Computed values

[r2SCAN+rVV10] amorphous SiO2 surface with 4.1 OH groups per nm², band of the O-H stretch of hydrogen-bonded OH bonded to Si (the 3rd highest in wavenumber of 3 such; one mode per cell) at the reacting site after the step O-H* + SiMe3(NMe2) → O-SiMe2(NMe2)* + CH4, 1.5 nm² cell (remark: such values missed their lab check in r2SCAN+rVV10; one small patch, and a learned potential made the glass; noisy force constants; the product may have lower forms): ω_harm = 2391 cm-1, vibrational wavenumber in the harmonic approximation with hydrogen exchanged for deuterium = 1772 cm-1